Crystal	Case	Theory	Remark	Result
Co substituting for Al at the Σ7 (321)[-111] symmetric tilt grain boundary in CsCl-type RuAl	substituting on the most open Al site, one solute atom per 1.00 nm²	DFT (r2SCAN)	not checked against measurements	solute binding energy relative to a substitutional site in bulk RuAl, negative if bound 0.09 eV
Al-site W at the commensurate RuAl(110)/TiN(111) heterointerface, Ti-terminated on the TiN side	A = 1.64 nm² per solute, coincidence lattice of 13:21 surface meshes, azimuthal rotation 11.3°, TiN strained by 1.7% and -1.2%	DFT (r2SCAN)	not checked against measurements; an idealized interface, with no sites tried inside the TiN	minimum segregation energy over all sites, relative to a substitutional site in bulk RuAl (negative if bound) 0.13 eV